First-principles data

Crystal	Case	Functional	Remark	Result
Al on W's site in amorphous W2N	mean over sites	PBEsol on r2SCAN geometries	not checked against measurements; a learned potential made the glass	substitutional formation energy referenced to bulk Al and bulk W -0.52 eV
amorphous TaN with one Ta atom replaced by Pd	mean over sites	RPBE on r2SCAN geometries	not checked against measurements; a learned potential made the glass	substitutional formation energy referenced to bulk Pd and bulk Ta 1.95 eV
Be on W's site in amorphous WN	mean over sites	RPBE on r2SCAN geometries	not checked against measurements; a learned potential made the glass	substitutional formation energy referenced to bulk Be and bulk W -0.53 eV
Sc in place of one Si atom in the top plane of the Si-terminated C54-TiSi2(111) surface	axes a < b < c	r2SCAN+rVV10 on rescaled rev-vdW-DF2 geometries	the same calculation in rev-vdW-DF2 missed its lab check on pure metals; the clean surface is partly reconstructed	Sc-for-Si substitution energy vs. solid scandium and silicon 0.13 eV; ΔE_seg (this site minus the equivalent site at 4.4 Å depth) -0.83 eV
Ta substituting for one Si atom at a depth of 0.5 Å in Si-terminated tetragonal MoSi₂(112)	-	RPBE on rescaled rev-vdW-DF2 geometries	the same calculation in rev-vdW-DF2 missed its lab check on pure metals	Ta-for-Si substitution energy vs. solid tantalum and silicon 1.22 eV; ΔE_seg (this site minus the equivalent site at 4.4 Å depth) -0.34 eV
Si-terminated ZrSi₂(021) slab with one Sb atom substituted for Si in its uppermost atomic plane	axes c < a < b	RPBE on rescaled rev-vdW-DF2 geometries	the same calculation in rev-vdW-DF2 missed its lab check on pure metals	energy change on replacing one silicon atom with antimony drawn from gaseous SbH₃ less 3/2 H₂, the removed atom going to solid silicon -1.77 eV; ΔE_seg (this site minus the equivalent site at 5.6 Å depth) -2.09 eV
platinum incorporated at one Si lattice site 1.9 Å beneath the PtSi(011) surface (Si-terminated)	axes b < a < c	rev-vdW-DF2	this method missed its lab check on pure metals	Pt-for-Si substitution energy vs. solid platinum and silicon 1.24 eV; ΔE_seg (this site minus the equivalent site at 5.1 Å depth) 0.08 eV
amorphous TiSi with one Ti atom replaced by Ta	mean over sites	r²SCAN	not checked against measurements; a learned potential made the glass	substitutional formation energy referenced to bulk Ta and bulk Ti 0.51 eV
Hf on Ta's site in amorphous Ta36Si14N50	mean over sites	r²SCAN	not checked against measurements; a learned potential made the glass; only 1 site gave a value	substitutional formation energy referenced to bulk Hf and bulk Ta -0.73 eV
one Mg atom in Rh(110) (substitutional site, top surface layer)	-	BEEF-vdW on rescaled rev-vdW-DF2 geometries	the same calculation in rev-vdW-DF2 missed its lab check on pure metals	Mg-for-Rh substitution energy vs. solid magnesium and rhodium -1.71 eV; ΔE_seg (this site minus the equivalent site at 5.2 Å depth) -0.82 eV
Ge-doped Cu(100) (one substitutional dopant, site 3.6 Å below the surface)	-	BEEF-vdW on rescaled rev-vdW-DF2 geometries	the same calculation in rev-vdW-DF2 missed its lab check on pure metals	Ge-for-Cu substitution energy vs. solid germanium and copper 0.02 eV; ΔE_seg (this site minus the equivalent site at 5.4 Å depth) 0.01 eV
zinc incorporated at one Al lattice site 5.3 Å beneath the Al₃Ta(110) surface (Al-terminated)	-	r2SCAN+rVV10 on rescaled rev-vdW-DF2 geometries	the same calculation in rev-vdW-DF2 missed its lab check on pure metals	Zn-for-Al substitution energy vs. solid zinc and aluminum 0.46 eV
amorphous Ta₅₀C₂₅N₂₅ with one Ta atom replaced by Cu	mean over sites	PBEsol on r2SCAN geometries	not checked against measurements; a learned potential made the glass	substitutional formation energy referenced to bulk Cu and bulk Ta 2.07 eV
single Cu-for-Ru substitution 4.3 Å under the terminating Al plane of RuAl(100)	-	r2SCAN+rVV10 on rescaled rev-vdW-DF2 geometries	the same calculation in rev-vdW-DF2 missed its lab check on pure metals	Cu-for-Ru substitution energy vs. solid copper and ruthenium 0.16 eV
Cu substituting for one Ni atom at a depth of 0.5 Å in Ni/Si-terminated NiSi(111)	axes b < a < c	rev-vdW-DF2	this method missed its lab check on pure metals	formation energy of substitutional Cu on the Ni site, referenced to solid Cu and ferromagnetic solid Ni 0.70 eV; ΔE_seg (this site minus the equivalent site at 4.0 Å depth) -0.55 eV
amorphous Ta₄N₅ with one Ta atom replaced by Pd	mean over sites	r²SCAN	not checked against measurements; a learned potential made the glass	substitutional formation energy referenced to bulk Pd and bulk Ta 1.81 eV
single Cu-for-Ta substitution 4.2 Å under the terminating Si plane of TaSi₂(101̄2)	-	r2SCAN+rVV10 on rescaled rev-vdW-DF2 geometries	the same calculation in rev-vdW-DF2 missed its lab check on pure metals	Cu-for-Ta substitution energy vs. solid copper and tantalum 3.66 eV
one Ga atom in Al(111) (substitutional site, top surface layer)	-	rev-vdW-DF2	this method missed its lab check on pure metals	energy change on replacing one aluminum atom with gallium drawn from gaseous GaH₃ less 3/2 H₂, the removed atom going to solid aluminum -1.61 eV; ΔE_seg (this site minus the equivalent site at 4.7 Å depth) -0.22 eV
amorphous Ta₄N₅ with one Ta atom replaced by Cu	mean over sites	r²SCAN	not checked against measurements; a learned potential made the glass	substitutional formation energy referenced to bulk Cu and bulk Ta 1.84 eV
C_Si defect 1.9 Å beneath the Co/Si-terminated (110) surface of CoSi₂	-	RPBE on rescaled rev-vdW-DF2 geometries	the same calculation in rev-vdW-DF2 missed its lab check on pure metals	substitution energy of C for Si (C referenced to gas-phase CH₄ minus 2 H₂, Si to solid Si) 3.71 eV; ΔE_seg (this site minus the equivalent site at 3.8 Å depth) -0.37 eV
Ag in place of one Si atom 1.4 Å below the Si-terminated NiSi2(111) surface	-	rev-vdW-DF2	this method missed its lab check on pure metals	Ag-for-Si substitution energy vs. solid silver and silicon 1.05 eV; ΔE_seg (this site minus the equivalent site at 4.6 Å depth) 0.52 eV
amorphous Zr₄₁Si₁₁N₄₈ with one Zr atom replaced by Al	mean over sites	PBEsol on r2SCAN geometries	not checked against measurements; a learned potential made the glass	substitutional formation energy referenced to bulk Al and bulk Zr 1.45 eV
Cu in place of one Ta atom 0.9 Å below the N-terminated ε-TaN(10-11) surface	-	RPBE on rescaled rev-vdW-DF2 geometries	the same calculation in rev-vdW-DF2 missed its lab check on pure metals	Cu-for-Ta substitution energy vs. solid copper and tantalum 2.10 eV; ΔE_seg (this site minus the equivalent site at 3.3 Å depth) -1.43 eV
H_Si defect 3.0 Å beneath the Co/Si-terminated (100) surface of CoSi	H sits at the side of the vacancy, whose formation is included	rev-vdW-DF2	this method missed its lab check on pure metals; the clean slab may be magnetic	substitution energy (H taken from gaseous ½ H2, Si returned to solid Si) 2.07 eV
F_Rh defect 4.3 Å beneath the Al/Rh-terminated (110) surface of RhAl	-	BEEF-vdW on rescaled rev-vdW-DF2 geometries	the same calculation in rev-vdW-DF2 missed its lab check on pure metals	substitution energy ΔE_sub (F source: HF gas minus 0.5 H₂, Rh sink: solid Rh) 3.23 eV
C substituting for one Si atom at a depth of 0.5 Å in Si-terminated tetragonal WSi₂(112)	C relaxes off the site	RPBE on rescaled rev-vdW-DF2 geometries	the same calculation in rev-vdW-DF2 missed its lab check on pure metals	substitution energy of C for Si (C referenced to gas-phase CH₄ minus 2 H₂, Si to solid Si) 3.48 eV; ΔE_seg (this site minus the equivalent site at 4.4 Å depth) -1.37 eV
amorphous TaC with one Ta atom replaced by Ti	mean over sites	r²SCAN	not checked against measurements; a learned potential made the glass	substitutional formation energy referenced to bulk Ti and bulk Ta -0.55 eV
substitutional Zn at the Ti site 4.2 Å below the Al-terminated γ-TiAl(110) surface	indices of the four-atom cell	BEEF-vdW on rescaled rev-vdW-DF2 geometries	the same calculation in rev-vdW-DF2 missed its lab check on pure metals	Zn-for-Ti substitution energy vs. solid zinc and titanium 0.41 eV
single S_Al defect in the first atomic layer of CoAl(110) (Al/Co termination)	-	r2SCAN+rVV10 on rescaled rev-vdW-DF2 geometries	the same calculation in rev-vdW-DF2 missed its lab check on pure metals; the slab may have a lower magnetic state	S_Al defect formation energy with chemical potentials from gas-phase H₂S minus H₂ for S and the elemental solid for Al 0.29 eV; ΔE_seg (this site minus the equivalent site at 4.1 Å depth) -2.53 eV
Br-doped Mo(100) (one substitutional dopant, site 3.0 Å below the surface)	-	r2SCAN+rVV10 on rescaled rev-vdW-DF2 geometries	the same calculation in rev-vdW-DF2 missed its lab check on pure metals	substitution energy ΔE_sub (Br source: HBr gas minus 0.5 H₂, Mo sink: solid Mo) 3.72 eV; ΔE_seg (this site minus the equivalent site at 4.6 Å depth) -0.71 eV
single F-for-Si substitution 0.4 Å under the terminating Sc plane of ScSi(010)	axes c < a < b, F relaxes off the site	RPBE on rescaled rev-vdW-DF2 geometries	the same calculation in rev-vdW-DF2 missed its lab check on pure metals; run without spin, though it may be magnetic	substitution energy ΔE_sub (F source: HF gas minus 0.5 H₂, Si sink: solid Si) -0.67 eV; ΔE_seg (this site minus the equivalent site at 5.4 Å depth) -1.25 eV
aluminum incorporated at one Si lattice site 1.9 Å beneath the NbSi₂(101̄2) surface (Si-terminated)	-	r2SCAN+rVV10 on rescaled rev-vdW-DF2 geometries	the same calculation in rev-vdW-DF2 missed its lab check on pure metals	Al-for-Si substitution energy vs. solid aluminum and silicon 0.57 eV; ΔE_seg (this site minus the equivalent site at 4.1 Å depth) 0.23 eV